Computed values

DFT (LDA) predicts that the (010) surface of indium zirconium fluoride (In2ZrF6) (space group C2/m) (d_slab = 15.5 Å) has an ionization energy of 7.0 eV.

DFT-r2SCAN predicts that a 2D sheet of CdClI has an ionization energy of 6.8 eV.

HISS+SOC gives the (100) surface of calcium zirconium vanadium oxide (CaZrV2O8) (space group I-4m2) (d_slab = 7.0 Å) an ionization energy of 9.2 eV.

DFT-HSE06 gives the (11-20) surface of magnesium bismuth oxide (MgBiO3) (space group R-3) (d_slab = 5.6 Å) an ionization energy of 7.5 eV.

HISS gives the (100) surface of silver zinc gallium sulfide (AgZn2GaS4) (space group I-42m) (d_slab = 13.7 Å) an ionization energy of 7.2 eV.

DFT-HSE06 gives KLaSSe(11-20) surface (space group R3m) (d_slab = 8.6 Å) an ionization energy of 5.0 eV.

HISS predicts that a 2D sheet of TeAsCl (space group P3m1) (1-layer) (remark: doubtful) has an ionization energy of 6.0 eV.

DFT-HSE06 predicts that ScBi2S4Cl(010) surface (space group C2/m) (d_slab = 3.9 Å) has an ionization energy of 7.2 eV.

DFT-HSE06 gives intermetallic Ca2Pd2Bi(100) surface (space group C2/c) (d_slab = 9.7 Å) (remark: doubtful: this k-mesh is coarse for a metal) an ionization energy of 2.9 eV.

r2SCAN+rVV10 gives BaFeO6I(11-20) surface (space group P312) (d_slab = 5.2 Å) (remark: not the ground state) an ionization energy of 6.1 eV.

DFT-r2SCAN predicts that InGaPSb(11-20) surface (space group P3m1) (d_slab = 6.3 Å) has an ionization energy of 5.1 eV.

DFT-HSE06 gives Ge5S2Se2Te(11-20) surface (space group R3m) (d_slab = 5.9 Å) an ionization energy of 5.4 eV.